Simulation summary

r2SCAN+rVV10 gives Eu2GaO4 (I4/mmm) a shear modulus of 87 GPa and a Young's modulus of 224 GPa.
r2SCAN predicts that La2ZnBi4 (P-4m2) has a shear modulus of 28 GPa and a Young's modulus of 72 GPa.
r2SCAN predicts that AuNiSb2 (P-3m1) has a shear modulus of 28.1 GPa and a Young's modulus of 77 GPa.
r2SCAN+rVV10 gives NaSbTe2 (R-3m) a shear modulus of 20 GPa and a Young's modulus of 51 GPa.
r2SCAN predicts that CoMg2Si3Y3 (Amm2) has a shear modulus of 63 GPa and a Young's modulus of 151 GPa.
r2SCAN predicts that As4Ni4Ta5 (I4/m) has a shear modulus of 89 GPa and a Young's modulus of 235 GPa.
r2SCAN predicts that EuPdSi (I41md) has a shear modulus of 30 GPa and a Young's modulus of 81 GPa.
r2SCAN predicts that GaYb2 (Pnma) has a shear modulus of 22 GPa and a Young's modulus of 55 GPa.
r2SCAN predicts that A15 SiTa3 (Pm-3n) has a shear modulus of 84 GPa and a Young's modulus of 223 GPa.
r2SCAN predicts that MoRhSi (Pnma) has a shear modulus of 120.4 GPa and a Young's modulus of 312 GPa.
r2SCAN+rVV10 gives GaK3Sb3Zn2 (P31m) a shear modulus of 20 GPa and a Young's modulus of 48 GPa.
r2SCAN gives MgRuSi (Pnma) a shear modulus of 64 GPa and a Young's modulus of 167 GPa.
r2SCAN predicts that Lu2Mg3Y (P-3m1) has a shear modulus of 28 GPa and a Young's modulus of 70 GPa.
r2SCAN predicts that FeMnTi (Cmcm) has a shear modulus of 81 GPa and a Young's modulus of 199 GPa.
r2SCAN predicts that Mn2NiSi6 (Cmmm) (no spin) has a shear modulus of 126 GPa and a Young's modulus of 307 GPa.
PBE gives Na2Te (Fm-3m) a shear modulus of 11 GPa and a Young's modulus of 28 GPa.
r2SCAN gives CuGeSr (P63/mmc) a shear modulus of 28 GPa and a Young's modulus of 72 GPa.
PBE predicts that praseodymium disilicide (I41/amd) has a shear modulus of 26 GPa and a Young's modulus of 70 GPa.
PBE predicts that Eu2MgPd2 (Immm) has a shear modulus of 23 GPa and a Young's modulus of 59 GPa.
r2SCAN+rVV10 gives Hf3Ni3Sb4 (Cm) a shear modulus of 63 GPa and a Young's modulus of 160 GPa.
r2SCAN predicts that Ru2B (P63/mmc) has a shear modulus of 160 GPa and a Young's modulus of 410 GPa.
r2SCAN gives V4O7(OH) (Pm) a shear modulus of 115 GPa and a Young's modulus of 290 GPa.
PBE gives MoPt2 (Immm) a shear modulus of 138.4 GPa and a Young's modulus of 355 GPa.
r2SCAN gives CoGaPt2 (P4/mmm) a shear modulus of 68 GPa and a Young's modulus of 184 GPa.